MnNpF6 in Fm-3m, no. 225 / r²SCAN+U / first-neighbor distance r(Mn–F): 2.10 Å / first-neighbor distance r(Np–F): 2.18 Å
TlGaSnSe3 in Cmcm, no. 63 / r²SCAN+rVV10 / first-neighbor distance r(Ga–Se): 2.38 Å / first-neighbor distance r(Sn–Se): 2.97 Å / first-neighbor distance r(Tl–Se): 3.32 Å
CaPdP in Pmc2_1, no. 26 / DFT (r2SCAN) / first-neighbor distance r(Pd–P): 2.28 Å / first-neighbor distance r(Ca–P): 2.98 Å
Na2YSbSe4 in P2/m / r²SCAN+rVV10 / first-neighbor distance r(Sb–Se): 2.87 Å / first-neighbor distance r(Y–Se): 2.87 Å / first-neighbor distance r(Na–Se): 2.99 Å
Li3NpSn2S6 in C2/m, no. 12 / DFT (r2SCAN) / first-neighbor distance r(Np–S): 2.69 Å / first-neighbor distance r(Li–S): 2.70 Å / first-neighbor distance r(Sn–S): 2.78 Å
Li7NpSe6 in R3, no. 146 / DFT (r2SCAN) / first-neighbor distance r(Li–Se): 2.53 Å / first-neighbor distance r(Np–Se): 2.75 Å
Y3Zn in P4/mmm, no. 123 / DFT (r2SCAN) / first-neighbor distance r(Y–Zn): 3.08 Å / shortest Y–Y distance: 3.50 Å
CoPd7 in Fm-3m, no. 225 / DFT (r2SCAN) / first-neighbor distance r(Co–Pd): 2.75 Å / shortest Pd–Pd distance: 2.75 Å
KRh4S8 in C2/m, no. 12 / DFT (r2SCAN) / first-neighbor distance r(Rh–S): 2.30 Å / first-neighbor distance r(K–S): 3.00 Å
V7Al in R-3m, no. 166 / DFT (r2SCAN) / shortest V–V distance: 2.52 Å / first-neighbor distance r(V–Al): 2.61 Å
CsGaO2 in Pbca, no. 61 / DFT (r2SCAN) / first-neighbor distance r(Ga–O): 1.84 Å / first-neighbor distance r(Cs–O): 3.04 Å
Mg14MnTiO16 in Pmmm, no. 47 / r²SCAN+U / first-neighbor distance r(Mg–O): 2.03 Å / first-neighbor distance r(Ti–O): 2.11 Å / first-neighbor distance r(Mn–O): 2.12 Å